DFT results

When monoclinic SrAu<sub>2</sub>Ga<sub>3</sub> (space group C2/m, no. 12) is calculated with r2SCAN meta-GGA, the volume-normalised absorption cross-section of a small spherical particle in water over 400–700 nm is 19 μm²/μm³ and the volume-normalised absorption cross-section of a small spherical particle in water over 700–1350 nm is 4.2 μm²/μm³.
We ran r2SCAN meta-GGA on orthorhombic SmPdAl (space group Pnma, no. 62) and found that its volume-normalised absorption cross-section of a small spherical particle in water over 400–700 nm is 20 μm²/μm³ and its volume-normalised absorption cross-section of a small spherical particle in water over 700–1350 nm is 4.5 μm²/μm³.
When orthorhombic Ti<sub>3</sub>Ru<sub>4</sub>Al (space group Pmmm, no. 47) is calculated with r2SCAN meta-GGA, the volume-normalised absorption cross-section of a small spherical particle in water over 400–700 nm is 6.6 μm²/μm³ and the volume-normalised absorption cross-section of a small spherical particle in water over 700–1350 nm is 3.0 μm²/μm³.
When orthorhombic Y<sub>2</sub>Al<sub>3</sub> (space group Cmce, no. 64) is calculated with r2SCAN meta-GGA, the volume-normalised absorption cross-section of a small spherical particle in water over 400–700 nm is 16 μm²/μm³ and the volume-normalised absorption cross-section of a small spherical particle in water over 700–1350 nm is 5.8 μm²/μm³.
We ran r2SCAN meta-GGA on Nb11W (space group Immm) and found that its volume-normalised absorption cross-section of a small spherical particle in water over 400–700 nm is 12 μm²/μm³ and its volume-normalised absorption cross-section of a small spherical particle in water over 700–1350 nm is 4.6 μm²/μm³.
When MgRh4Zn2Sn (space group R-3m) is calculated with r2SCAN meta-GGA, the volume-normalised absorption cross-section of a small spherical particle in water over 400–700 nm is 19 μm²/μm³ and the volume-normalised absorption cross-section of a small spherical particle in water over 700–1350 nm is 7.1 μm²/μm³.
When monoclinic Ag<sub>8</sub>Zn<sub>3</sub>Ga<sub>2</sub> (space group C2/m, no. 12) is calculated with r2SCAN meta-GGA, the volume-normalised absorption cross-section of a small spherical particle in water over 400–700 nm is 15 μm²/μm³ and the volume-normalised absorption cross-section of a small spherical particle in water over 700–1350 nm is 3.2 μm²/μm³.
We ran r2SCAN meta-GGA on orthorhombic Y<sub>3</sub>RuPt<sub>2</sub> (space group Cmmm, no. 65) and found that its volume-normalised absorption cross-section of a small spherical particle in water over 400–700 nm is 24 μm²/μm³ and its volume-normalised absorption cross-section of a small spherical particle in water over 700–1350 nm is 5.3 μm²/μm³.
We ran r2SCAN meta-GGA on orthorhombic CaAgAl<sub>4</sub> (space group Cmcm, no. 63) and found that its volume-normalised absorption cross-section of a small spherical particle in water over 400–700 nm is 10 μm²/μm³ and its volume-normalised absorption cross-section of a small spherical particle in water over 700–1350 nm is 3.7 μm²/μm³.
When cubic V<sub>6</sub>CrAl (space group Pm-3, no. 200) is calculated with r2SCAN meta-GGA, the volume-normalised absorption cross-section of a small spherical particle in water over 400–700 nm is 11 μm²/μm³ and the volume-normalised absorption cross-section of a small spherical particle in water over 700–1350 nm is 3.1 μm²/μm³.
We ran r2SCAN meta-GGA on tetragonal SrIrZnGa<sub>2</sub> (space group P4/mmm, no. 123) and found that its volume-normalised absorption cross-section of a small spherical particle in water over 400–700 nm is 9.1 μm²/μm³ and its volume-normalised absorption cross-section of a small spherical particle in water over 700–1350 nm is 4.5 μm²/μm³.
We ran r2SCAN meta-GGA on Ba2Ag3InGa4 (space group P-4m2) and found that its volume-normalised absorption cross-section of a small spherical particle in water over 400–700 nm is 23 μm²/μm³ and its volume-normalised absorption cross-section of a small spherical particle in water over 700–1350 nm is 5.5 μm²/μm³.
When NiCu3 (space group Pmmn) is calculated with r2SCAN meta-GGA, the volume-normalised absorption cross-section of a small spherical particle in water over 400–700 nm is 18 μm²/μm³ and the volume-normalised absorption cross-section of a small spherical particle in water over 700–1350 nm is 4.6 μm²/μm³.
When tetragonal Fe<sub>2</sub>Co (space group I4/mmm, no. 139) is calculated with r2SCAN meta-GGA, the volume-normalised absorption cross-section of a small spherical particle in water over 400–700 nm is 15 μm²/μm³ and the volume-normalised absorption cross-section of a small spherical particle in water over 700–1350 nm is 5.9 μm²/μm³.
When Rh5Ga2As (space group Pbam) is calculated with r2SCAN meta-GGA, the volume-normalised absorption cross-section of a small spherical particle in water over 400–700 nm is 14 μm²/μm³ and the volume-normalised absorption cross-section of a small spherical particle in water over 700–1350 nm is 3.9 μm²/μm³.
We ran r2SCAN meta-GGA on rhombohedral Ca<sub>3</sub>Ni<sub>6</sub>Cu<sub>2</sub>Al (space group R-3m, no. 166) and found that its volume-normalised absorption cross-section of a small spherical particle in water over 400–700 nm is 20 μm²/μm³ and its volume-normalised absorption cross-section of a small spherical particle in water over 700–1350 nm is 4.5 μm²/μm³.
We ran r²SCAN+rVV10 on monoclinic Ba<sub>2</sub>In<sub>2</sub>Bi<sub>2</sub>As (space group C2/m, no. 12) and found that its volume-normalised absorption cross-section of a small spherical particle in water over 400–700 nm is 21 μm²/μm³ and its volume-normalised absorption cross-section of a small spherical particle in water over 700–1350 nm is 5.4 μm²/μm³.
When monoclinic YAgGe<sub>2</sub> (space group P2<sub>1</sub>/m, no. 11) is calculated with r2SCAN meta-GGA, the volume-normalised absorption cross-section of a small spherical particle in water over 400–700 nm is 12 μm²/μm³ and the volume-normalised absorption cross-section of a small spherical particle in water over 700–1350 nm is 4.4 μm²/μm³.
We ran r2SCAN meta-GGA on tetragonal CaLa<sub>2</sub>YRh (space group P4/mmm, no. 123) and found that its volume-normalised absorption cross-section of a small spherical particle in water over 400–700 nm is 25 μm²/μm³ and its volume-normalised absorption cross-section of a small spherical particle in water over 700–1350 nm is 7.2 μm²/μm³.
When orthorhombic Y<sub>2</sub>Zn<sub>3</sub>Ge (space group Fmmm, no. 69) is calculated with r2SCAN meta-GGA, the volume-normalised absorption cross-section of a small spherical particle in water over 400–700 nm is 18 μm²/μm³ and the volume-normalised absorption cross-section of a small spherical particle in water over 700–1350 nm is 6.9 μm²/μm³.
When tetragonal Ag<sub>6</sub>AuSb (space group P4/mmm, no. 123) is calculated with r2SCAN meta-GGA, the volume-normalised absorption cross-section of a small spherical particle in water over 400–700 nm is 23 μm²/μm³ and the volume-normalised absorption cross-section of a small spherical particle in water over 700–1350 nm is 2.9 μm²/μm³.
When Ti9GaAl2 (space group P4/mmm) is calculated with r2SCAN meta-GGA, the volume-normalised absorption cross-section of a small spherical particle in water over 400–700 nm is 14 μm²/μm³ and the volume-normalised absorption cross-section of a small spherical particle in water over 700–1350 nm is 4.9 μm²/μm³.
When cubic Hf<sub>6</sub>Ni<sub>16</sub>Ge<sub>7</sub> (space group Fm-3m, no. 225) is calculated with r2SCAN meta-GGA, the volume-normalised absorption cross-section of a small spherical particle in water over 400–700 nm is 16 μm²/μm³ and the volume-normalised absorption cross-section of a small spherical particle in water over 700–1350 nm is 5.9 μm²/μm³.
We ran r2SCAN meta-GGA on tetragonal Ca<sub>2</sub>Ir<sub>4</sub>AlSi<sub>3</sub> (space group P-4m2, no. 115) and found that its volume-normalised absorption cross-section of a small spherical particle in water over 400–700 nm is 18 μm²/μm³ and its volume-normalised absorption cross-section of a small spherical particle in water over 700–1350 nm is 5.8 μm²/μm³.
We ran r2SCAN meta-GGA on tetragonal LaAgGa<sub>5</sub> (space group P4/mmm, no. 123) and found that its volume-normalised absorption cross-section of a small spherical particle in water over 400–700 nm is 13 μm²/μm³ and its volume-normalised absorption cross-section of a small spherical particle in water over 700–1350 nm is 3.3 μm²/μm³.
When monoclinic Y<sub>4</sub>SnTeSe<sub>2</sub> (space group P2/m, no. 10) is calculated with r²SCAN+rVV10, the volume-normalised absorption cross-section of a small spherical particle in water over 400–700 nm is 19 μm²/μm³ and the volume-normalised absorption cross-section of a small spherical particle in water over 700–1350 nm is 14 μm²/μm³.
We ran r2SCAN meta-GGA on rhombohedral Sc<sub>3</sub>Ru<sub>4</sub>In (space group R-3m, no. 166) and found that its volume-normalised absorption cross-section of a small spherical particle in water over 400–700 nm is 16 μm²/μm³ and its volume-normalised absorption cross-section of a small spherical particle in water over 700–1350 nm is 6.5 μm²/μm³.
We ran r2SCAN meta-GGA on ScPt2Al (space group Fm-3m) and found that its volume-normalised absorption cross-section of a small spherical particle in water over 400–700 nm is 32 μm²/μm³ and its volume-normalised absorption cross-section of a small spherical particle in water over 700–1350 nm is 2.4 μm²/μm³.
When orthorhombic Ho<sub>3</sub>Os (space group Pnma, no. 62) is calculated with r2SCAN meta-GGA, the volume-normalised absorption cross-section of a small spherical particle in water over 400–700 nm is 14 μm²/μm³ and the volume-normalised absorption cross-section of a small spherical particle in water over 700–1350 nm is 5.8 μm²/μm³.
When CoIrGaAl (space group F-43m) is calculated with r2SCAN meta-GGA, the volume-normalised absorption cross-section of a small spherical particle in water over 400–700 nm is 17 μm²/μm³ and the volume-normalised absorption cross-section of a small spherical particle in water over 700–1350 nm is 5.8 μm²/μm³.
When Hf2AuSi2 (space group P4/mbm) is calculated with r2SCAN meta-GGA, the volume-normalised absorption cross-section of a small spherical particle in water over 400–700 nm is 11 μm²/μm³ and the volume-normalised absorption cross-section of a small spherical particle in water over 700–1350 nm is 4.5 μm²/μm³.
We ran r²SCAN+rVV10 on rhombohedral AuBi<sub>2</sub>Se (space group R-3m, no. 166) and found that its volume-normalised absorption cross-section of a small spherical particle in water over 400–700 nm is 9.4 μm²/μm³ and its volume-normalised absorption cross-section of a small spherical particle in water over 700–1350 nm is 3.2 μm²/μm³.